* Sn<sub>6</sub>GaBa<sub>2</sub> (Fm-3m), (110) face, film thickness 10.8 Å: optB88-vdW (remark: doubtful: it includes the strain energy of another functional's geometry) specific surface energy 0.5 J/m2
* BeZnGe2As4 (I-4), (100) surface, 8.3 Å film: PET-MAD-S 1.6+D3(BJ) (machine-learned potential) specific surface energy 1.3 J/m2
* OsBaF<sub>6</sub> (R-3), (11-20) face, film thickness 3.7 Å: HSE06 (remark: doubtful: it includes the strain energy of another functional's geometry) specific surface energy 0.2 J/m2
* Sr<sub>2</sub>RaS<sub>3</sub> (P-3m1), (11-20) face, film thickness 8.7 Å: HSE06 specific surface energy 0.7 J/m2
* La2CuZnSi2 (P-6m2), (11-20) surface, 6.2 Å film: r2SCAN specific surface energy 1.4 J/m2
* In<sub>2</sub>Ti<sub>4</sub>Hf<sub>2</sub>C (I4/mmm), (101) face, film thickness 19.6 Å: HSE06 (remark: doubtful: it includes the strain energy of another functional's geometry) specific surface energy 1.7 J/m2
* ZrScPSe (R3m), (11-20) face, film thickness 3.7 Å: PBEsol specific surface energy 1.3 J/m2
* Pt<sub>3</sub>O<sub>4</sub> (triplatinum tetroxide) (Pm-3n), (111) face, film thickness 4.8 Å: SevenNet-0 (machine-learned potential) specific surface energy 1.0 J/m2
* Co<sub>3</sub>W (I4/mmm), (100) face, film thickness 5.3 Å: MACE-MPA-0 (machine-learned potential) specific surface energy 3.0 J/m2
* α-MoB2 (P6/mmm), (11-20) surface, 6.0 Å film: LDA (remark: doubtful: it includes the strain energy of another functional's geometry) specific surface energy 2.8 J/m2
* Pt<sub>2</sub>Mg<sub>5</sub>Ba (Immm), (010) face, film thickness 8.2 Å: PBEsol specific surface energy 0.8 J/m2
* Mn3Pt (Pm-3m), (111) surface, 4.1 Å film: r2SCAN (remark: doubtful: it includes the strain energy of another functional's geometry) specific surface energy 2.7 J/m2